First-principles data

cubic Ga6O13Sr4 (I-43m) by DFT (PBEsol) -> ΔH_f -2.29 eV atom⁻¹
orthorhombic O8PbSn3 (Immm) by DFT (r2SCAN) -> net magnetic moment μ 0.00 μB/atom